Simulation summary

Compound  Symmetry  System  Theory  Result
zinc-blende GaAs  F-43m  As on Ga's site next to Mg on Ga's site, charge -1, atom: As with 3 Ga at 2.41 to 2.42 Å and 1 Mg at 2.53 Å, 2.5 Å from the defect  r²SCAN  Bader charge of As (ground state) -0.94 e; change in the Bader charge of As (from the perfect crystal) -0.27 e
zinc-blende AlAs  F-43m  Be on Al's site next to Si on Al's site, charge 0  r²SCAN  Bader charge of As (one atom 1.3 Å from the defect's centre) -1.59 e; Bader charge of As (mean over 2 atoms 3.0 Å from the defect's centre) -1.99 e; Bader charge of As (mean over 2 atoms 3.1 Å from the defect's centre) -1.66 e; Bader charge of Al (mean over 4 atoms 3.4 Å from the defect's centre) 1.98 e; Bader charge of As (one atom 4.1 Å from the defect's centre) -1.98 e; Bader charge of As (one atom 4.2 Å from the defect's centre) -1.68 e